Calculated properties

formula & symmetry & system & functional & C$_{Q}$(¹¹B) [MHz] & nuclear quadrupole coupling asymmetry η & Voronoi spin population of the atom [electrons] & integrated s spin density inside the atomic PAW sphere [electrons] & integrated p spin density inside the atomic PAW sphere [electrons] \\
\hline
cubic boron nitride & F$\bar{4}$3m & Si–vacancy complex ($\mathrm{Si_{B}}$–$\mathrm{V_{B}}$), charge +1, spin 3/2, about Cs symmetry, nucleus: B with 4 N at 1.53 to 1.58 Å, 3.1 Å from the atom with the most spin, mean of 4 alike & DFT-HSE06 & 0.26 & 0.53 & -0.006 & -0.004 & -0.012 \\